Calculations on Ti3NbN4 (I4/mmm, tetragonal) with PBEsol (remark: without LO-TO splitting) yield a highest Γ-point phonon frequency of 595 cm^-1.